First-principles data

tetragonal CaCsP (space group No. 129), -0.5% biaxial strain in the (001) plane | r2SCAN | static dielectric constant 11.4
rhombohedral Al<sub>2</sub>Ir<sub>3</sub>Zr<sub>2</sub> (space group No. 166) | PET-OMat-S (machine-learned potential) | formation energy -0.83 eV/atom
CaAgCuSi2 (space group I-4m2), at 1.5 GPa | r2SCAN | lowest optical phonon at the zone centre (negative if imaginary) 109.0 cm⁻¹
Li2O (space group Fm-3m), +6.75% shear strain between [001] and [110] | r2SCAN+D3(BJ) | energy relative to the unstrained cell 7.663 meV/atom | shear stress 4.682 GPa
hexagonal Cu<sub>2</sub>Ti (space group No. 191) | RPA@r2SCAN | formation energy -0.07 eV/atom
orthorhombic C<sub>3</sub>VZr<sub>2</sub> (space group No. 71) | PBEsol+DMFT | largest lasting moment of a d shell in the paramagnet 0.147 μB | largest instantaneous moment of a d shell 1.744 μB | mass enhancement of the quasiparticles 1.127
Br1 Na1 O6 Pd1 (space group P312) | GW (G0W0@HSE06) | theoretical band gap 3.97 eV
monoclinic Ge<sub>4</sub>MoV (space group No. 12) | r2SCAN | density 8.197 g/cm³ | mean distance to the nearest neighbour 2.654 Å | lattice constant a 8.827 Å | lattice constant b 3.292 Å | lattice constant c 6.570 Å | β of the conventional cell 111.8 °